Computed values

Tl$_4$Bi$_3$InS$_8$ (space group R$\bar{3}$m, No. 166) by r2SCAN+rVV10 → nearest neighbours (In–S) 2.69 Å, nearest neighbours (Bi–S) 2.82 Å, nearest neighbours (Tl–S) 3.14 Å
LaCo$_2$Sb$_2$ (space group P4/nmm, No. 129) by r²SCAN → nearest neighbours (Co–Sb) 2.52 Å, nearest neighbours (La–Co) 3.28 Å